Simulation summary

| crystal | system | theory | remark | Ir–H bond length [Å] | shortest Ir–Ir bond length [Å] | max. Ir-Ir bond distance [Å] |
|---|---|---|---|---|---|---|
| adsorbate-free Ir (111) facet | surface Ir atom (bonded to H and 9 Ir; level with the adsorbate-free surface's top heavy atom; one of 2 alike) beside reacted SiH2(NEt2)2 (split into C8H20N2Si (on Ir) and 2 × H (on Ir)), coverage 0.63 per nm² | r2SCAN+rVV10 | other products may be lower | 1.93 | 2.66 | 2.78 |